Calculated properties

Within HSE06 hybrid DFT, Ba₂Ni₃O₈ in No. 12 is found to have a ⟨d⟩ from the Ba site to its 6 NNs of 2.617 Å.
Within r2SCAN meta-GGA, BaCaMn₈As₄ in No. 10 (remark: doubtful: the cells may be in different spin or electronic states, so their differences needn't come from the stated change) is found to have a ⟨d⟩ from the Ba site to its 6 NNs of 3.276 Å.